DFT results

At the r2SCAN meta-GGA level, Al<sub>2</sub>Pt (Fm-3m, No. 225) (fluorite, sheared on the (111) plane in the [-1-12] direction, all other stresses relaxed to zero) (remark: past the first instability in r2SCAN) shows an energy increase ΔE relative to the unsheared crystal at 10.5% shear strain of 18.2 meV atom⁻¹, an energy increase ΔE relative to the unsheared crystal at 11.8% shear strain of 22.1 meV atom⁻¹, an energy increase ΔE relative to the unsheared crystal at 12.9% shear strain of 25.3 meV atom⁻¹, an energy increase ΔE relative to the unsheared crystal at 14% shear strain of 28.4 meV atom⁻¹ and an energy increase ΔE relative to the unsheared crystal at 17.5% shear strain of 36.5 meV atom⁻¹. At the r2SCAN meta-GGA level, NbN (Fm-3m) (in shear on (001) along [100], other stresses relaxed) (remark: in r2SCAN the structure is unstable, or nearly so, even before it's strained) shows an energy increase ΔE relative to the unsheared crystal at 1.4% shear strain of 0.4 meV atom⁻¹, an energy increase ΔE relative to the unsheared crystal at 3.5% shear strain of 2.9 meV atom⁻¹, an energy increase ΔE relative to the unsheared crystal at 7% shear strain of 12.4 meV atom⁻¹, an energy increase ΔE relative to the unsheared crystal at 8.8% shear strain of 19.1 meV atom⁻¹, an energy increase ΔE relative to the unsheared crystal at 10.5% shear strain of 26.7 meV atom⁻¹ and an energy increase ΔE relative to the unsheared crystal at 11% shear strain of 28.8 meV atom⁻¹. At the r2SCAN meta-GGA level, AlCo (Pm-3m, No. 221) (under negative hydrostatic pressure) (remark: run without spin, though a magnetic state lies lower at the highest stress) shows a strain energy at 12% mean linear strain of 624.4 meV atom⁻¹, a strain energy at 14% mean linear strain of 802.0 meV atom⁻¹, a strain energy at 16% mean linear strain of 989.3 meV atom⁻¹, a strain energy at 18% mean linear strain of 1183.0 meV atom⁻¹ and a strain energy at 20% mean linear strain of 1381.0 meV atom⁻¹. At the r2SCAN meta-GGA level, MoSi<sub>2</sub> (P6<sub>2</sub>22, No. 180) (C40, tension ∥ [10-10], all other σ<sub>ij</sub> = 0) (remark: treated as a metal, though r2SCAN gives it a small gap) shows an energy relative to the unstrained structure at 13.9% tensile strain of 195.2 meV atom⁻¹, an energy relative to the unstrained structure at 15% tensile strain of 216.8 meV atom⁻¹, an energy relative to the unstrained structure at 16.2% tensile strain of 241.4 meV atom⁻¹ and an energy relative to the unstrained structure at 17.5% tensile strain of 264.9 meV atom⁻¹.